Calculated properties

According to PBEsol on r²SCAN geometries, an interstitial Ni impurity in hydrogenated silicon nitride dielectric (amorphous SiN:H, [H] = 20 at.%) (charge 0, mean over cells' lowest sites) (remark: not checked against measurements; the glass is a bond-switching model; the glass settled further in some cells) has a solution energy relative to bulk Ni of 1.02 eV and an E_sol vs. isolated Ni atom of -4.44 eV.